- arsenic-doped diamond (Fd-3m, 3.12% of C sites substituted, 5.5×10²¹ cm⁻³), periodic array of neutral dopants, at the undoped r2SCAN lattice: r2SCAN meta-GGA (remark: not checked against measurements) calculated lattice-strain contribution to the doping-induced band gap change -0.156 eV